When a neutral Al vacancy (VAl) (next to 1 P and 3 Sb) in rhombohedral ordered AlP0.5Sb0.5 (No. 160) (28-atom supercell, elemental reference states) is calculated with DFT (r2SCAN) (remark: doubtful: it includes the strain energy of another functional's geometry), the formation energy is 2.54 eV.
We ran vdW-DF-cx on a neutral O vacancy (VO) (site 2 of 2) in orthorhombic ordered Ge0.5Si0.5O2 (No. 20) (24-atom supercell, elemental reference states) and found that its formation energy is 3.93 eV.
We ran DFT (PBEsol) on a neutral O vacancy (VO) in α-quartz silica (27-atom cell, Si-rich growth conditions) and found that its formation energy is 1.10 eV.
When neutral H at an interstitial site (H_{i}) in cubic Cu (copper) (No. 225) (27-atom supercell, elemental reference states) is calculated with PET-MAD-S 1.6 (machine-learned potential), the formation energy is 0.34 eV.
We ran optB88-vdW on a neutral O vacancy (VO) (site 5 of 6) in monoclinic ordered Ga1.5Al0.5O3 (No. 8) (30-atom supercell, elemental reference states) (remark: doubtful: it includes the strain energy of another functional's geometry) and found that its formation energy is 5.74 eV.
We ran DFT (LDA) on a neutral In vacancy (VIn) in hexagonal InGa2P3 (No. 186) (36-atom supercell, elemental reference states) (remark: doubtful: it includes the strain energy of another functional's geometry) and found that its formation energy is 3.74 eV.
We ran DFT (PBEsol) on a neutral Ba-on-Sr antisite defect (BaSr) in tetragonal BaSr2Hf3O9 (No. 123) (30-atom supercell, elemental reference states) and found that its formation energy is -0.05 eV.
When a neutral Se-on-S antisite in Al2SeS (Pmn21) (32-atom cell, from the pure elements) is calculated with DFT (LDA) (remark: doubtful: it includes the strain energy of another functional's geometry), the formation energy is 0.52 eV.
When a neutral Ta vacancy (VTa) (site 2 of 2) in tetragonal Ta3NbSi4C8 (No. 119) (32-atom supercell, elemental reference states) is calculated with DFT (PBEsol), the formation energy is 3.18 eV.
We ran DFT (LDA) on a neutral Al vacancy (next to 2 As and 2 P) in GaAl2PAs2 (Cm) (36-atom cell, from the pure elements) (remark: doubtful: it includes the strain energy of another functional's geometry) and found that its formation energy is 4.69 eV.
We ran PET-OMat-S (machine-learned potential) on a neutral Ga vacancy (VGa) in a sheet of GaS (gallium(II) sulfide) (36-atom cell, S-rich growth conditions) and found that its formation energy is 1.04 eV.
We ran PET-OMat-S (machine-learned potential) on a neutral native Ga interstitial (Ga_{i}) in orthorhombic Ga2AsBi (No. 21) (biaxially strained by -1.5% in the (110) plane (ordered-cell indices), supercell of 32 atoms, chemical potentials of the pure elements) and found that its formation energy is 1.07 eV.